Calculated properties

- wurtzite-type AlN with strontium substituted on 4.17% and hafnium on 4.17% of the cation sites, unstressed, one Al44Sr2Hf2N48 SQS, uniform polarity inversion across the flat-layer hexagonal state: HSE06 on r²SCAN+rVV10 geometries (remark: not checked against measurements) energy barrier for polarization reversal 235.0 meV per formula unit
- 4H-SiC [P63mc], Si–O complex (Si_C–O_i), C_k site, net magnetic moment 1 μB when the charge is +1 and 0 μB when it is 0: r²SCAN (remark: one charge is never the lowest (negative U); such values missed their lab check) energy released on relaxing charge state +1 from the equilibrium geometry of charge state 0 to its own 0.58 eV, Huang-Rhys parameter for charge state +1, from the relaxed geometry of charge state 0 16, energy of the effective phonon mode at charge +1, 1D configuration coordinate for the +1/0 transition 32 meV, energy released on relaxing charge state 0 from the equilibrium geometry of charge state +1 to its own 0.83 eV, Huang-Rhys parameter for charge state 0, from the relaxed geometry of charge state +1 19, energy of the effective phonon mode at charge 0, 1D configuration coordinate for the +1/0 transition 41 meV